Task: estimate the MACE-MPA-0 (machine-learned potential) result for GaAlNAs (R3m).
Answer: volume 16.8 Å^3/atom

Q: What does SevenNet-0 (machine-learned potential) give for BST 50/50 (I4mm, No. 107)?
A: The volume is 13.0 Å^3/atom.

Q: What does PBEsol give for Mg2SnSiN4 (I-4)?
A: The volume is 12.2 Å^3/atom.

Q: What does PBEsol give for RuGe (Pm-3m, No. 221)?
A: The volume is 13.5 Å^3/atom.